We ran r2SCAN on BeNa2SnS4 (I-4) and found that its static dielectric constant is 8.1.
We ran r2SCAN on SrInGaSnO₆ (R3, No. 146) and found that its static dielectric constant is 12.6.